Calculations on BeCdSn2As4 (I-42m) (temperature: 300, mass of: Sn, mass: 207.2) with Boltzmann equation in r²SCAN+rVV10, with Sn's mass set to 207.2 yield an orientation-averaged phonon thermal conductivity at 300 K from the Boltzmann transport equation using r²SCAN and a modified mass for one element of 13.38 W m⁻¹ K⁻¹, a largest principal value of the r2SCAN BTE lattice thermal conductivity tensor at 300 K with the mass of one element artificially altered of 14.33 W m⁻¹ K⁻¹, a lattice thermal conductivity along the least conductive direction at 300 K (BTE, r2SCAN, one element's atomic mass modified) of 11.47 W m⁻¹ K⁻¹, a ratio of maximum to minimum directional lattice thermal conductivity at 300 K from the Boltzmann transport equation with r2SCAN and an altered atomic mass for one element of 1.25, a mean phonon thermal conductivity of the isotopically pure crystal at 300 K from the Boltzmann transport equation in r2SCAN, with the mass of one element altered of 14.36 W m⁻¹ K⁻¹ and a mean phonon Γ/ω at 300 K (r2SCAN BTE, atomic mass of one species altered) of 0.54 %.
With r2SCAN, we obtain for LaCo5Ge3 (Cmcm) a volume per atom of 15.1 Å3/atom.